Ru (space group P63/mmc), Si_Ru-H_i pair, 96-site supercell by r2SCAN (remark: not checked against measurements; only an order of magnitude, with no vibrational entropy) => log₁₀ K_pair at 100 °C (dilute-limit equilibrium ratio of pair concentration to the product of isolated-solute concentrations, all per host atom) 1.6, log₁₀ K_pair at 400 °C (dilute-limit equilibrium ratio of pair concentration to the product of isolated-solute concentrations, all per host atom) 1.4
Mo (space group Im-3m), Cl-S complex formed by replacing two Mo atoms with one Cl and one S, 108-site supercell by RPBE on rescaled r²SCAN geometries (remark: not checked against measurements; the two sharing one site, which wasn't tried, may be lower; only an order of magnitude, with no vibrational entropy) => log₁₀ K_pair at 100 °C (dilute-limit equilibrium ratio of pair concentration to the product of isolated-solute concentrations, all per host atom) 10.4, log₁₀ K_pair at 400 °C (dilute-limit equilibrium ratio of pair concentration to the product of isolated-solute concentrations, all per host atom) 5.7
Cu (space group Fm-3m), Ta-P complex formed by replacing two Cu atoms with one Ta and one P, 108-site supercell by RPBE on rescaled r²SCAN geometries (remark: not checked against measurements; only an order of magnitude, with no vibrational entropy) => log₁₀ K_pair at 100 °C (dilute-limit equilibrium ratio of pair concentration to the product of isolated-solute concentrations, all per host atom) 5.9, log₁₀ K_pair at 400 °C (dilute-limit equilibrium ratio of pair concentration to the product of isolated-solute concentrations, all per host atom) 3.7
Co (space group Fm-3m), Cu_Co-C_i pair, 108-site supercell by RPBE on rescaled r²SCAN geometries (remark: not checked against measurements; only an order of magnitude, with no vibrational entropy) => log₁₀ K_pair at 100 °C (dilute-limit equilibrium ratio of pair concentration to the product of isolated-solute concentrations, all per host atom) 1.6, log₁₀ K_pair at 400 °C (dilute-limit equilibrium ratio of pair concentration to the product of isolated-solute concentrations, all per host atom) 1.3